First-principles data

* Bi₂CuKS₄ (space group Cmc2₁), (100) slab, top layer Bi2CuKS4, then Bi2CuKS4: DFT (r2SCAN) surface energy 0.44 J/m²
* CdSb₂Si (space group I4̄2d), point defect Sb_Cd: r²SCAN+rVV10 with HSE06 band edges (remark: further charges may be stable) unpaired-electron count n_unp at a net charge of +2 1, unpaired-electron count n_unp at a net charge of +1 0.00, unpaired-electron count n_unp at a net charge of -1 0.00
* CdMg₂Se₃ (space group Cc), point defect Cd_Se, site 4a at 0.37 0.09 0.12, in the growth that favours it most: r²SCAN+rVV10 with HSE06 band edges energy of formation for net charge -2 with the electron chemical potential at the VBM 9.67 eV
* MgO₆PtSr₃ (space group R3̄c), (011̄2) slab, top layer O, then Sr, from the bulk band edges: hybrid DFT (HSE06) CBM depth below vacuum 1.01 eV